| Compound | Symmetry | Case | Method | Remark | Total spin moment per cell [μB] | Largest local spin magnetic moment μ_spin [μB] |
|---|---|---|---|---|---|---|
| ordered Mg0.75Zn0.25Se | R-3m | neutral V(Zn) center, calculated in a cell of 32 atoms | DFT (PBEsol) | doubtful | 0.211 | 0.020 |
| Mo2 Re1 S8 Ta1 | Imm2 | Sb(S) center (site 4 of 4), 6.25% Sb doping | PBE+D3(BJ) | doubtful: the moment doesn't fit the electron count, so bands are partly filled on this k-mesh | 0.887 | 0.185 |
| tetragonal BaSnF4 | - | Sb(Sn) center, site fraction 1/4 | PBE+D3 | doubtful | 0.333 | 0.142 |
| ordered W0.5Mo0.5Se2 | Pmmn | neutral Se(Mo) center, calculated in a cell of 24 atoms | r2SCAN+D3(BJ) | doubtful: the moment doesn't fit the electron count, so bands are partly filled on this k-mesh | 0.625 | 0.373 |
| ordered YTa0.5Nb0.5O4 | C2 | P(O) center (site 2 of 4), 6.25% P doping | DFT (r2SCAN) | - | 1 | 0.339 |
| In1 Rb3 S3 | C2/m | neutral V(Rb) center (next to 6 S), calculated in a cell of 28 atoms | DFT (PBEsol) | - | 0.982 | 0.093 |
| Cl2 Mn1 | Ccce | neutral V(Mn) center, calculated in a cell of 24 atoms | PBE+D3(BJ) | - | 3 | 4.189 |
| ordered Cd0.25Zn0.75O | P3m1 | Ga(Zn) center (site 3 of 3), 16.7% Ga-doped, under +0.75% (0001) epitaxial strain | DFT (PBEsol) | doubtful | 0.156 | 0.034 |
| Ga5N2As3 | Cm | neutral Ga vacancy (next to 4 As), 30-atom cell | PBEsol+D3(BJ) | doubtful | 0.441 | 0.043 |
| K1 O1 S1 Y1 | Pmm2 | neutral Y(K) center, calculated in a cell of 32 atoms | DFT (r2SCAN) | - | 0.000 | 0.002 |
| ordered W0.5Mo0.5S2 | P-6m2 | neutral V(Mo) center, calculated in a cell of 24 atoms | DFT (r2SCAN) | doubtful: the moment doesn't fit the electron count, so bands are partly filled on this k-mesh | 2.688 | 0.223 |
| CdZn2O3 | P3m1 | neutral Zn vacancy (site 3 of 4), 48-atom cell | r2SCAN+D3(BJ) | - | 2 | 0.430 |